Computed values

We ran PBEsol on RbCuTe (P213) and found that its average volume per atom is 29.8 Å³ per atom. We ran HSE06 on AsBeCs4Ga3O16Ti3 (P21) and found that its average volume per atom is 18.1 Å³ per atom. When tetragonal O3SrTi (I4/mcm) is calculated with HSE06, the magnetization M is 0.00 μ_B/atom. We ran r2SCAN on BaLiN9Sr6Ti2Zn2 (P4/nmm) and found that its average volume per atom is 17.6 Å³ per atom.